First-principles data

DFT-r2SCAN predicts that Zr6GaBi (space group Pm-3) has a net magnetization of 0.12 T and a degree of spin polarisation at the Fermi energy of 8 %.

DFT-r2SCAN gives ScHf2InC (space group P4/mmm) a CIELAB lightness L* of 75, a CIE 1976 a* coordinate of -2, a CIELAB b* of -6 and a metric chroma C*ab of 7.

DFT-r2SCAN predicts that TmNiBi (space group F-43m, #216) has an average Tm Bader charge of 1.54 e, an average Ni Bader charge of -0.81 e and an average Bi Bader charge of -0.73 e.

DFT-r2SCAN gives Zr2FeNi3 (space group R-3m, #166) a worst-axis resistivity scaling figure of merit ρ0 × λ of 14.1 ×10⁻¹⁶ Ω m² and a current spin polarization of 37 %.

r²SCAN+rVV10 gives C3H18N3Na3O9S3 (space group R-3) a shortest O–H bond length of 0.97 Å, a shortest C–N bond length of 1.35 Å, a shortest C–S bond length of 1.72 Å and a shortest Na–O bond length of 2.33 Å.

DFT-r2SCAN predicts that LaNi3Si (space group P4mm, #99) has a calculated bandgap energy of 0.0 eV.

DFT-r2SCAN gives YScNiZn (space group F-43m, #216) a 450 nm reflectance of 46 %, a 550 nm reflectance of 40 %, a 633 nm reflectance of 40 % and a 650 nm reflectance of 40 %.

DFT-r2SCAN gives Sc4Ru2PdSn (space group R-3m, #166) an average interband dielectric loss factor ε″ over the 800–2500 nm band of 39.